First-principles data

At the r²SCAN level, alpha-Ta₂C (space group P-3m1, no. 164) shows an elastic constant C33 of 533.2 GPa, an elastic constant C44 of 134.9 GPa, a Poisson's ratio (Hill average) of 0.270, a longitudinal speed of sound in a polycrystal of 5.602 km/s, a transverse speed of sound in a polycrystal of 3.146 km/s and an elastic Debye temperature of 434.4 K. At the GGA-PBEsol level, tetragonal CaMg₅La₂ (space group I4/mmm, no. 139) shows an elastic constant C33 of 39.73 GPa, an elastic constant C44 of 31.28 GPa, a Poisson's ratio (Hill average) of 0.282, a longitudinal speed of sound in a polycrystal of 4.053 km/s, a transverse speed of sound in a polycrystal of 2.233 km/s and an elastic Debye temperature of 244.8 K. At the GGA-PBEsol level, Hf3Zr3MnSn2 (space group P-62m) shows an elastic constant C33 of 132.8 GPa, an elastic constant C44 of 75.00 GPa and a Poisson's ratio (Hill average) of 0.345. According to GGA-PBEsol, tetragonal Rb₂SrSnTe₄ (space group I-42m, no. 121) has an elastic constant C33 of 42.89 GPa, an elastic constant C44 of 2.47 GPa and a Poisson's ratio (Hill average) of 0.361. According to GGA-PBEsol, BaFeP (space group P4/nmm) has an elastic constant C33 of 38.43 GPa, an elastic constant C44 of 2.96 GPa and a Poisson's ratio (Hill average) of 0.291. At the GFN1-xTB (tight binding) level, trigonal ordered Sn₀.₀₆₂₅Si₀.₄₃₇₅Ge₀.₅ (space group P3m1, no. 156) shows an elastic constant C33 of 147.0 GPa, an elastic constant C44 of 27.41 GPa, a Poisson's ratio (Hill average) of 0.297 and a Vickers hardness (empirical estimate) of 5.317 GPa. According to GGA-PBEsol, rhombohedral TiHf₂NbC₄ (space group R3m, no. 160) has an elastic constant C33 of 508.8 GPa, an elastic constant C44 of 215.1 GPa, a Poisson's ratio (Hill average) of 0.200, a longitudinal speed of sound in a polycrystal of 7.333 km/s, a transverse speed of sound in a polycrystal of 4.489 km/s and an elastic Debye temperature of 656.8 K. According to optPBE-vdW, trigonal ordered Zr₀.₅Ti₁.₅CSe (space group P3m1, no. 156) has an elastic constant C33 of 299.2 GPa, an elastic constant C44 of 127.7 GPa and a Poisson's ratio (Hill average) of 0.209. According to GGA-PBEsol, Li2TlI3 (space group P-4m2) has an elastic constant C33 of 29.45 GPa, an elastic constant C44 of 5.36 GPa, a Poisson's ratio (Hill average) of 0.353, a longitudinal speed of sound in a polycrystal of 2.282 km/s, a transverse speed of sound in a polycrystal of 1.086 km/s and an elastic Debye temperature of 113.6 K. According to GGA-PBEsol, tetragonal In₄GeS₃ (space group I4/mmm, no. 139) has an elastic constant C33 of 130.4 GPa, an elastic constant C44 of 28.67 GPa, a Poisson's ratio (Hill average) of 0.280, a longitudinal speed of sound in a polycrystal of 4.366 km/s, a transverse speed of sound in a polycrystal of 2.414 km/s and an elastic Debye temperature of 287.4 K. According to GGA-PBEsol, YTi2Al4 (space group I4/mmm) has an elastic constant C33 of 152.6 GPa, an elastic constant C44 of 71.43 GPa, a Poisson's ratio (Hill average) of 0.232, a longitudinal speed of sound in a polycrystal of 6.970 km/s, a transverse speed of sound in a polycrystal of 4.118 km/s and an elastic Debye temperature of 518.4 K. At the r²SCAN level, tetragonal AuSn₅P₄ (space group I4/mmm, no. 139) shows an elastic constant C33 of 166.7 GPa, an elastic constant C44 of 22.74 GPa, a Poisson's ratio (Hill average) of 0.293, a longitudinal speed of sound in a polycrystal of 4.309 km/s, a transverse speed of sound in a polycrystal of 2.333 km/s and an elastic Debye temperature of 277.7 K. At the HSE level, rhombohedral Mg₃Rh₃In (space group R-3m, no. 166) shows an elastic constant C33 of 175.7 GPa, an elastic constant C44 of 65.24 GPa and a Poisson's ratio (Hill average) of 0.261. According to GGA-PBEsol, LaY4Al2 (space group R-3m) has an elastic constant C33 of 114.9 GPa, an elastic constant C44 of 28.79 GPa, a Poisson's ratio (Hill average) of 0.271, a longitudinal speed of sound in a polycrystal of 4.294 km/s, a transverse speed of sound in a polycrystal of 2.408 km/s and an elastic Debye temperature of 265.7 K. At the GGA-PBEsol level, CaCd2TeO6 (space group R3) shows an elastic constant C33 of 149.1 GPa, an elastic constant C44 of 56.79 GPa, a highest zone-centre vibration of the computed cell of 688.0 cm⁻¹, a Poisson's ratio (Hill average) of 0.308, a longitudinal speed of sound in a polycrystal of 5.649 km/s and a transverse speed of sound in a polycrystal of 2.974 km/s. At the GGA-PBEsol level, tetragonal Ca₂AgCu₃P₄ (space group P-4m2, no. 115) shows an elastic constant C33 of 158.2 GPa, an elastic constant C44 of 47.93 GPa and a Poisson's ratio (Hill average) of 0.339. At the GFN1-xTB (tight binding) level, tetragonal BeAg₂Cl₄ (space group I-42m, no. 121) shows an elastic constant C33 of 32.38 GPa, an elastic constant C44 of 5.83 GPa, a highest zone-centre vibration of the computed cell of 529.6 cm⁻¹, a Poisson's ratio (Hill average) of 0.422, a longitudinal speed of sound in a polycrystal of 3.155 km/s and a transverse speed of sound in a polycrystal of 1.158 km/s. According to GGA-PBEsol, tetragonal Ti₂Ta₂NbRu₅ (space group P4/mmm, no. 123) has an elastic constant C33 of 386.0 GPa, an elastic constant C44 of 79.54 GPa, a Poisson's ratio (Hill average) of 0.322, a longitudinal speed of sound in a polycrystal of 5.655 km/s, a transverse speed of sound in a polycrystal of 2.895 km/s and an elastic Debye temperature of 391.5 K. According to GGA-PBEsol, trigonal Na₂ThP₂ (space group P-3m1, no. 164) has an elastic constant C33 of 60.77 GPa, an elastic constant C44 of 30.25 GPa, a Poisson's ratio (Hill average) of 0.240, a longitudinal speed of sound in a polycrystal of 4.409 km/s, a transverse speed of sound in a polycrystal of 2.580 km/s and an elastic Debye temperature of 295.1 K. At the GGA-PBEsol level, tetragonal ordered Mg₀.₅Zn₀.₅Zr₂ (space group P4/mmm, no. 123) shows an elastic constant C33 of 88.26 GPa, an elastic constant C44 of 45.73 GPa, a Poisson's ratio (Hill average) of 0.363, a longitudinal speed of sound in a polycrystal of 4.168 km/s, a transverse speed of sound in a polycrystal of 1.932 km/s and an elastic Debye temperature of 235.4 K. According to GGA-PBEsol, Al3BN2P2 (space group P3m1) has an elastic constant C33 of 316.9 GPa, an elastic constant C44 of 53.96 GPa, a Poisson's ratio (Hill average) of 0.275, a Vickers hardness (empirical estimate) of 11.09 GPa, a longitudinal speed of sound in a polycrystal of 9.054 km/s and a transverse speed of sound in a polycrystal of 5.043 km/s. According to GGA-PBEsol, CoCu5Sn6 (space group R-3) has an elastic constant C33 of 171.2 GPa, an elastic constant C44 of 65.55 GPa, a Poisson's ratio (Hill average) of 0.318, a longitudinal speed of sound in a polycrystal of 4.302 km/s, a transverse speed of sound in a polycrystal of 2.221 km/s and an elastic Debye temperature of 283.0 K. According to GGA-PBEsol, Ca4MgIn3 (space group R-3m) has an elastic constant C33 of 88.46 GPa, an elastic constant C44 of 19.19 GPa, a highest zone-centre vibration of the computed cell of 205.4 cm⁻¹, a Poisson's ratio (Hill average) of 0.241, a longitudinal speed of sound in a polycrystal of 4.069 km/s and a transverse speed of sound in a polycrystal of 2.378 km/s. At the GGA-PBEsol level, Ti2GaC (space group R3m) shows an elastic constant C33 of 284.1 GPa, an elastic constant C44 of 100.1 GPa and a Poisson's ratio (Hill average) of 0.200.